Computed values

PBEsol+DMFT gives rock-salt niobium carbide a largest lasting moment of a d shell in the paramagnet of 0.072 μB, a largest instantaneous moment of a d shell of 1.655 μB and a mass enhancement of the quasiparticles of 1.059.
PBEsol+DMFT predicts that Ru3CoAgAl4 (space group No. 42) (under biaxial strain of +3.6% in the (001) plane) has a largest lasting moment of a d shell in the paramagnet of 1.488 μB, a largest instantaneous moment of a d shell of 1.813 μB and a mass enhancement of the quasiparticles of 1.988.
PBEsol+DMFT gives FeGa4 (space group No. 123) a largest lasting moment of a d shell in the paramagnet of 0.980 μB, a largest instantaneous moment of a d shell of 1.908 μB and a mass enhancement of the quasiparticles of 2.039.
PBEsol+DMFT gives NiIr2Si2 (space group No. 164) a largest lasting moment of a d shell in the paramagnet of 0.092 μB, a largest instantaneous moment of a d shell of 0.982 μB and a mass enhancement of the quasiparticles of 1.113.
PBEsol+DMFT predicts that TaMoS2Te2 (space group R3m) has a largest lasting moment of a d shell in the paramagnet of 0.077 μB, a largest instantaneous moment of a d shell of 1.776 μB and a mass enhancement of the quasiparticles of 1.002.
PBEsol+DMFT gives CaNi2As2 (space group No. 129) (under biaxial strain of -1.5% in the (001) plane) a largest lasting moment of a d shell in the paramagnet of 0.103 μB, a largest instantaneous moment of a d shell of 0.982 μB and a mass enhancement of the quasiparticles of 1.311.
PBEsol+DMFT predicts that Fe6Co (space group No. 166) (at 1.5 gigapascals) has a largest lasting moment of a d shell in the paramagnet of 1.870 μB and a largest instantaneous moment of a d shell of 2.383 μB.
PBEsol+DMFT predicts that Ti4MnAu3 (space group No. 123) has a largest lasting moment of a d shell in the paramagnet of 0.507 μB, a largest instantaneous moment of a d shell of 1.819 μB and a mass enhancement of the quasiparticles of 1.408.